Calculated properties

Task: estimate the r2SCAN result for Pt2Se3 [R-3m, #166] (remark: doubtful: it includes the strain energy of another functional's geometry).
Answer: formation energy from the elements -0.24 eV atom⁻¹

Task: estimate the LDA result for Zn2Mg2STe3 [R3m, #160] (remark: doubtful: it includes the strain energy of another functional's geometry).
Answer: formation energy from the elements -0.63 eV atom⁻¹

Q: What does r2SCAN+rVV10 give for GeSc4STe6 [P-3m1, #164]?
A: The formation energy from the elements is -1.24 eV atom⁻¹.

Task: estimate the SCAN+rVV10 result for PbNa2I4 [Imma, #74] (Imma site ordering, fraction of unlike pairs = 62%) (remark: doubtful: it includes the strain energy of another functional's geometry).
Answer: formation energy from the elements -1.26 eV atom⁻¹

Q: What does mBEEF give for Ce2MnRuSi2 [P-4m2] (remark: doubtful: it includes the strain energy of another functional's geometry)?
A: The formation energy from the elements is -0.51 eV atom⁻¹.

Task: estimate the r2SCAN+SOC result for GaIr4La2Si3 [P-4m2, #115].
Answer: formation energy from the elements -1.04 eV atom⁻¹

Task: estimate the PBEsol result for Ga2In2Te3S [Cmmm, #65].
Answer: formation energy from the elements -0.32 eV atom⁻¹

Q: What does r2SCAN give for Pb4SiGe3 [Pmm2, #25]?
A: The formation energy from the elements is 0.23 eV atom⁻¹.

Q: What does HSE06 give for Ru7Ir5 [P3m1, #156] (remark: doubtful: it includes the strain energy of another functional's geometry)?
A: The formation energy from the elements is -0.02 eV atom⁻¹.

Q: What does PET-OMat-S (machine-learned potential) give for Pd2Co9Fe [P3m1, #156]?
A: The formation energy from the elements is 0.05 eV atom⁻¹.

Task: estimate the r2SCAN result for K2TaNbO6 [Cm].
Answer: formation energy from the elements -2.85 eV atom⁻¹

Q: What does GAM give for Co4WTa5 [P4/mmm, #123]?
A: The formation energy from the elements is 0.05 eV atom⁻¹.